transition-state theory on ωB97M-V//r2SCAN+rVV10 gives the reaction B2H6 → B2H5* + H* (in which further bonds part too, opening one of the surface's Si-O bonds) on dried a-SiO₂ with strained, exposed Si sites and 1.4 free OH/nm² (1.45 nm² cell, gas at 10 Pa) (remark: r2SCAN+rVV10 missed its lab check on sticking probabilities; one patch of a glass that a learned potential made; other bonds change too; the product can fall back, so it assumes a further step that takes 1 s; the slab has a lower form) a log10 of the net rate per site in s⁻¹, ignoring competing reactions (150 °C) of -3.1, a log10 of the net rate per site in s⁻¹, ignoring competing reactions (250 °C) of -2.3, a log10 of the net rate per site in s⁻¹, ignoring competing reactions (350 °C) of -1.8 and a log10 of the net rate per site in s⁻¹, ignoring competing reactions (450 °C) of -2.1.
transition-state theory on ωB97M-V//r2SCAN+rVV10 gives the reaction N-H* + SiHCl3 → N-SiHCl2* + HCl on amorphous Si₃N₄ film surface with NH₂ and NH site densities of 4.3 and 4.3 nm⁻², respectively (1.16 nm² cell, gas at 10 Pa) (remark: r2SCAN+rVV10 missed its lab check on sticking probabilities; includes a surface proton's move; its edge-sharing tetrahedra may be unusually reactive; one patch of a glass that a learned potential made; the adsorbed by-product has given its proton to another atom; the slab has a lower form) a log10 of the net rate per site in s⁻¹, ignoring competing reactions (150 °C) of 2.7, a log10 of the net rate per site in s⁻¹, ignoring competing reactions (250 °C) of 2.0, a log10 of the net rate per site in s⁻¹, ignoring competing reactions (350 °C) of 1.5 and a log10 of the net rate per site in s⁻¹, ignoring competing reactions (450 °C) of 1.1.
transition-state theory on rev-vdW-DF2//r2SCAN+rVV10 gives the reaction AlMe2(OiPr) → C5H12AlO* + H* (by C-H scission, on the surface's metal atoms; AlMe2(OiPr) = isopropoxodimethylaluminium) on TiN (100), bare (1.16 nm² cell, gas at 10 Pa) (remark: this method missed its lab check on sticking probabilities; assumes that the H is carried off) a log10 of the net rate per site in s⁻¹, ignoring competing reactions (150 °C) of -8.6, a log10 of the net rate per site in s⁻¹, ignoring competing reactions (250 °C) of -4.5, a log10 of the net rate per site in s⁻¹, ignoring competing reactions (350 °C) of -1.8 and a log10 of the net rate per site in s⁻¹, ignoring competing reactions (450 °C) of 0.1.
transition-state theory on optB88-vdW//r2SCAN+rVV10 gives the reaction [C4H7O]* + Ru(tmm)(CO)3 → [C4H7O]Ru(tmm)(CO)2* + CO (Ru(tmm)(CO)3 = tricarbonyl(trimethylenemethane)ruthenium) at a full inhibitor layer of butanal (bound by butanal → C4H7O* + H*; 3.8 per nm²), less one molecule per cell, on bare TiSi₂(001) in the C54 phase (1.57 nm² cell, gas at 10 Pa) (remark: not checked against measurements; a spectator ligand has slipped on or left its metal; the slab has a lower form; with estimated vibrations) a log10 of the net rate per site in s⁻¹, ignoring competing reactions (150 °C) of -12.8, a log10 of the net rate per site in s⁻¹, ignoring competing reactions (250 °C) of -10.6 and a log10 of the net rate per site in s⁻¹, ignoring competing reactions (350 °C) of -9.1.
transition-state theory on HSE06-D3(BJ)//r2SCAN+rVV10 predicts that the reaction BCl3 → BCl2* + Cl* on a-Al₂O₃ with a surface OH coverage of 7.2 per nm² (1.11 nm² cell, gas at 10 Pa) (remark: r2SCAN+rVV10 missed its lab check on sticking probabilities; includes a surface proton's move; one patch of a glass that a learned potential made; other bonds change too; the product can fall back, so it assumes a further step that takes 1 s; the slab has a lower form) has a log10 of the net rate per site in s⁻¹, ignoring competing reactions (150 °C) of -4.0, a log10 of the net rate per site in s⁻¹, ignoring competing reactions (250 °C) of -3.2, a log10 of the net rate per site in s⁻¹, ignoring competing reactions (350 °C) of -2.7 and a log10 of the net rate per site in s⁻¹, ignoring competing reactions (450 °C) of -2.7.
transition-state theory on r2SCAN+rVV10 gives the reaction [C5H6O2]H* + RuCp2 → [C5H6O2]Ru(C5H5)* + CpH (RuCp2 = bis(cyclopentadienyl)ruthenium) at a full inhibitor layer of acetylacetone (enol) (bound by Hacac → C5H7O2* + ½ H2; 2.5 per nm²) on bare Ru(0001) (1.57 nm² cell, gas at 10 Pa) (remark: not checked against measurements; the product can fall back, so it assumes a further step that takes 1 s; with estimated vibrations) a log10 of the net rate per site in s⁻¹, ignoring competing reactions (150 °C) of -22.3, a log10 of the net rate per site in s⁻¹, ignoring competing reactions (250 °C) of -17.7 and a log10 of the net rate per site in s⁻¹, ignoring competing reactions (350 °C) of -14.4.
transition-state theory on r2SCAN+rVV10 gives the reaction HfCp(NMe2)3 → C11H22HfN3* + H* (by C-H scission; HfCp(NMe2)3 = (cyclopentadienyl)tris(dimethylamido)hafnium) at a full inhibitor layer of N,N-dimethylaniline (bound by PhNMe2 → C8H10N* + ½ H2; 2.0 per nm²), less one molecule per cell, on bare W(110) slab (1.48 nm² cell, gas at 10 Pa) (remark: not checked against measurements; assumes that the H is carried off; with estimated vibrations) a log10 of the net rate per site in s⁻¹, ignoring competing reactions (150 °C) of 4.1, a log10 of the net rate per site in s⁻¹, ignoring competing reactions (250 °C) of 4.1 and a log10 of the net rate per site in s⁻¹, ignoring competing reactions (350 °C) of 4.0.
transition-state theory on HSE06-D3(BJ)//r2SCAN+rVV10 predicts that the reaction aniline → C6H7N(H)* (in which the surface's O-H bond parts, with what it took from the surface in brackets) on amorphous MoO₃ with 4.1 OH/nm² (model of the native oxide on Mo) (1.46 nm² cell, gas at 10 Pa) (remark: r2SCAN+rVV10 missed its lab check on sticking probabilities; an electron probably moves on adsorption; no saddle was found; one patch of a glass that a learned potential made; the adsorbed molecule is an ion; the product can fall back, so it assumes a further step that takes 1 s) has a log10 of the net rate per site in s⁻¹, ignoring competing reactions (150 °C) of -1.7, a log10 of the net rate per site in s⁻¹, ignoring competing reactions (250 °C) of -4.0, a log10 of the net rate per site in s⁻¹, ignoring competing reactions (350 °C) of -5.6 and a log10 of the net rate per site in s⁻¹, ignoring competing reactions (450 °C) of -6.8.